{"formula": "monoclinic Al2P3", "sg": "C2/m", "xc": "GGA-PBE", "calculated band gap [eV]": 0.0}
{"formula": "trigonal ZrSiC2", "sg": "P3m1", "case": "with the lattice vectors of TiSiC2", "xc": "r2SCAN meta-GGA", "remark": "doubtful: the gap is so narrow that the bands may be crossed or inverted", "calculated smallest direct gap [eV]": 0.398}
{"formula": "tetragonal HfTiO4", "sg": "I-4m2", "case": "at 10 GPa", "xc": "DFT-LDA", "remark": "without LO-TO splitting", "ω_max(Γ) [cm⁻¹]": 750}
{"formula": "rhombohedral MgZnO2", "sg": "R3m", "xc": "GGA-PBEsol", "G_H [GPa]": 42.77, "Young's modulus (Voigt–Reuss–Hill average) [GPa]": 115.9, "elastic constant C11 [GPa]": 214.2, "elastic constant C12 [GPa]": 104.5, "elastic constant C13 [GPa]": 83.95}
{"formula": "Cd4Te3S", "sg": "Cm", "xc": "HSE06@PBE", "calculated band gap [eV]": 1.0}
{"formula": "Ru2NbN2", "sg": "R3m", "case": "on the lattice of Hf2NbN2", "xc": "GGA-PBE", "calculated band gap [eV]": 0.0}
{"formula": "rhombohedral MnCo3Ni", "sg": "R3m", "case": "at 4 GPa", "xc": "PET-OMat-S (machine-learned potential)", "volume [Å3/atom]": 10}
{"formula": "hexagonal Ti3Ir3GeSi2", "sg": "P-6", "case": "+2% biaxial strain parallel to (0001)", "xc": "GGA-PBE", "electronic density of states near the Fermi level (within about 0.2 eV) [states/eV per atom]": 0.869}